Simulation summary

TlVF8 (space group Amm2) by PET-MAD-S 1.6 (machine-learned potential) → G_Hill 20.02 GPa, E_VRH 52.93 GPa, Poisson's ratio ν_H in the Hill approximation 0.322, longitudinal sound velocity v_l (polycrystalline) 3.876 km s⁻¹, transverse wave speed c_T in a polycrystalline solid 1.988 km s⁻¹, Θ_D (elastic) 279.4 K